Calculated properties

formula & symmetry & theory & remark & enthalpy of mixing ΔH$_{mix}$ from the Cmmm end members W$_2$MoO$_9$ and W$_2$MoS$_9$ [meV/atom] \\
\hline
MoO$_6$S$_3$W$_2$ & Cmmm, no. 65 & PET-MAD-S 1.6 (machine-learned potential) & doubtful: the cell and its end members may not have kept one structure & 224.2 \\
W2MoS8O & Cmmm & PBEsol & doubtful: the cell and its end members may not have kept one structure & 184.8 \\